Simulation summary

Si(100)-(2×1), with one H on each dimer atom, reaction Si-H* + HfCp2Me2 → Si-Me* + HfH(C5H5)2Me (HfCp2Me2 = bis(cyclopentadienyl)dimethylhafnium), 1.18 nm² cell; r²SCAN+rVV10; length of the new Si-C bond in the product 1.89 Å
otherwise H-covered (0001) surface of 4H-SiC, reaction SiH2(g) + CH3* → CH2(SiH3)* (insertion in a surface bond) at a surface Si atom, H on an adjacent Si, 0.98 nm² surface cell; r²SCAN+rVV10; length of the new Si-C bond in the product 1.88 Å; length of the new Si-H bond in the product 1.48 Å